DFT results

silicon diffusion along the coincidence-site-lattice interface between aluminum (111) and titanium-terminated TiN(111), surface cell ratio 13:12, misorientation 16.1°, ε1 = -1.7% and ε2 = -1.7% in TiN by r²SCAN (remark: this method missed its lab check; an idealized interface) -> E_segr vs the solute in its ground-state site in bulk Al (<0 = bound) -0.63 eV